When an O atom (neighbours Ga at 1.90 Å (which has 5 O), Zn at 1.91 Å (5 O), Zn at 1.92 Å (4 O)) in a-InGaZnO (In:Ga:Zn = 2:1:3) (no defects, quench #2, broadening = 1 eV, energy calibrated to expt. ZnO peak) is calculated with r2SCAN with half a core hole (remark: such values missed their lab check; a learned potential made the glass), the O K-edge absorption onset at a cross section of 0.25 Mb is 531.72 eV, the centre of gravity of the oxygen K-edge X-ray absorption spectrum over 528–548 eV is 539.21 eV, the energy position of peak 1 of 2 in the O K-edge X-ray absorption near-edge structure is 534.2 eV and the position of the 2nd of 2 oxygen K-edge absorption peaks is 539.6 eV.
When a random O atom in a-InGaZnO (In:Ga:Zn = 2:3:1) (pristine structure) is calculated with LAK with a full core hole on r2SCAN geometries (remark: such values missed their lab check; a learned potential made the glass), the mean O K-edge absorption onset over 64 sites (cross-section threshold 0.25 Mb, 1 eV broadening, calibrated to the measured ZnO peak) is 532.20 eV, the photon energy at which the O K-edge absorption cross-section rises to 0.25 Mb (lowest of 64 sites, 1 eV broadening, calibrated on the experimental ZnO peak) is 530.43 eV, the onset energy E_onset of the O K absorption edge at 0.25 Mb (largest of 64 site values, 1 eV broadening, calibrated against the measured ZnO peak) is 533.35 eV, the 1σ scatter of the O K-edge XAS onset over 64 sites is 0.51 eV, the photon energy at which the O K-edge cross-section first reaches 0.25 Mb, averaged over the 7 sites bonded to 2 Ga and 1 Zn (1 eV broadening, calibrated to the measured ZnO peak) is 532.42 eV and the photon energy at which the O K-edge cross-section first reaches 0.25 Mb, averaged over the 3 sites bonded to 2 Ga and 2 Zn (1 eV broadening, calibrated to the measured ZnO peak) is 532.67 eV.
When an O atom (neighbours Zn at 1.87 Å (which has 4 O), Zn at 1.91 Å (4 O), Zn at 1.92 Å (4 O)) in a-InGaZnO (In:Ga:Zn = 1:3:6) (no defects, quench #7, broadening = 1 eV, energy calibrated to expt. ZnO peak) is calculated with LAK with a full core hole on r2SCAN geometries (remark: such values missed their lab check; a learned potential made the glass), the O K-edge absorption onset at a cross section of 0.25 Mb is 531.50 eV, the centre of gravity of the oxygen K-edge X-ray absorption spectrum over 528–548 eV is 538.59 eV, the energy position of peak 1 of 6 in the O K-edge X-ray absorption near-edge structure is 533.2 eV, the position of the 2nd of 6 oxygen K-edge absorption peaks is 536.1 eV, the O K-edge photoabsorption peak location (no. 3 of 6) is 537.8 eV and the photon energy of the 4th of 6 absorption maxima at the oxygen K edge is 539.9 eV.
We ran r2SCAN with a full core hole on an O atom (neighbours Zn at 2.02 Å (which has 4 O), In at 2.07 Å (6 O), Zn at 2.10 Å (5 O), In at 2.12 Å (5 O)) in a-InGaZnO₄ cooled at a rate of 3 × 10¹² K/s (no defects, quench #6, broadening = 1 eV, energy calibrated to expt. ZnO peak) (remark: such values missed their lab check; a learned potential made the glass) and found that its O K-edge absorption onset at a cross section of 0.25 Mb is 531.49 eV, its centre of gravity of the oxygen K-edge X-ray absorption spectrum over 528–548 eV is 538.94 eV, its energy position of peak 1 of 5 in the O K-edge X-ray absorption near-edge structure is 532.8 eV, its position of the 2nd of 5 oxygen K-edge absorption peaks is 534.0 eV, its O K-edge photoabsorption peak location (no. 3 of 5) is 536.3 eV and its photon energy of the 4th of 5 absorption maxima at the oxygen K edge is 540.8 eV.
When an O atom (neighbours Ga at 1.79 Å (which has 4 O), Ga at 1.83 Å (4 O), In at 2.08 Å (5 O)) in amorphous In-Ga oxide (In:Ga = 1:2) (defect-free, quenched sample 7, 1 eV broadening, energy scale calibrated to ZnO's measured peak) is calculated with LAK with a full core hole on r2SCAN geometries (remark: such values missed their lab check; a learned potential made the glass), the O K-edge absorption onset at a cross section of 0.25 Mb is 532.91 eV, the centre of gravity of the oxygen K-edge X-ray absorption spectrum over 528–548 eV is 538.99 eV, the energy position of peak 1 of 3 in the O K-edge X-ray absorption near-edge structure is 535.0 eV, the position of the 2nd of 3 oxygen K-edge absorption peaks is 537.4 eV and the O K-edge photoabsorption peak location (no. 3 of 3) is 545.0 eV.
When an O atom (neighbours In at 2.08 Å (which has 5 O), In at 2.15 Å (6 O), In at 2.19 Å (6 O), In at 2.23 Å (6 O)) in amorphous In-Zn-O with In:Zn = 2:1 (no defects, quench #4, broadening = 1 eV, energy calibrated to expt. ZnO peak) is calculated with r2SCAN with a full core hole (remark: such values missed their lab check; a learned potential made the glass), the O K-edge absorption onset at a cross section of 0.25 Mb is 531.91 eV, the centre of gravity of the oxygen K-edge X-ray absorption spectrum over 528–548 eV is 538.45 eV, the energy position of peak 1 of 2 in the O K-edge X-ray absorption near-edge structure is 533.8 eV and the position of the 2nd of 2 oxygen K-edge absorption peaks is 538.0 eV.
We ran LAK with a full core hole on r2SCAN geometries on the O atom (of those within 4 Å) whose 1s level changes most at an O vacancy (charge +2) in amorphous Ga-Zn-O with Ga:Zn = 5:1 (remark: such values missed their lab check; a learned potential made the glass; some sites include a lasting rearrangement of the glass) and found that its photon energy at which the O K-edge cross-section first reaches 0.25 Mb, averaged over the 5 sites bonded to 3 Ga and 1 Zn (1 eV broadening, calibrated to the measured ZnO peak) is 532.57 eV, its centre of gravity of the oxygen K-edge absorption spectrum over 528–548 eV, with 1 eV broadening and calibration to the measured peak of ZnO, averaged across 35 sites is 538.61 eV, its O K-edge absorption centroid (528–548 eV, 1 eV broadening, calibrated to the measured ZnO peak, minimum over 35 sites) is 538.19 eV, its O K-edge absorption centroid (528–548 eV, 1 eV broadening, calibrated to the measured ZnO peak, maximum over 35 sites) is 539.18 eV, its 1σ width of the distribution of O K-edge spectral centroids over 35 absorbing sites is 0.26 eV and its site-averaged O K-edge NEXAFS centroid for the 6 atoms with a first coordination shell of 2 Ga and 1 Zn (528–548 eV window, 1 eV broadening, calibrated to the experimental peak position of ZnO) is 538.57 eV.
When an O atom (neighbours Ga at 1.87 Å (which has 4 O), Ga at 1.92 Å (5 O), In at 2.10 Å (6 O); 2.48 Å from the defect) at an O vacancy (charge +2; the missing O was bonded to 1 In and 2 Ga; nearest metals Ga at 2.1 Å, In at 2.2 Å, Ga at 2.6 Å, Ga at 2.8 Å and In at 3.6 Å) in amorphous In-Ga oxide (In:Ga = 2:1) (1 eV broadening, energy scale calibrated to ZnO's measured peak) is calculated with r2SCAN with a full core hole (remark: such values missed their lab check; a learned potential made the glass; includes a lasting rearrangement of the glass), the O K-edge absorption onset at a cross section of 0.25 Mb is 532.13 eV, the centre of gravity of the oxygen K-edge X-ray absorption spectrum over 528–548 eV is 538.76 eV, the energy position of peak 1 of 3 in the O K-edge X-ray absorption near-edge structure is 534.2 eV, the position of the 2nd of 3 oxygen K-edge absorption peaks is 538.9 eV and the O K-edge photoabsorption peak location (no. 3 of 3) is 542.0 eV.